DFT results

Task: estimate the PET-MAD-S 1.6 (machine-learned potential) result for hexagonal WO3 (space group P6/mmm).
Answer: compression modulus 170 GPa
Measurements on WO3 (P21/c) find a bulk modulus of 27 GPa.

Q: What does LDA give for HfSiC₂ (space group P3m1)?
A: The compression modulus is 180 GPa.

Q: What does PET-OMat-S (machine-learned potential) give for HfZrTi2Si4 (space group Pm)?
A: The compression modulus is 145 GPa.

Q: What does GFN1-xTB (tight binding) give for Al2GaAs3 (space group Cmc21)?
A: The compression modulus is 63 GPa.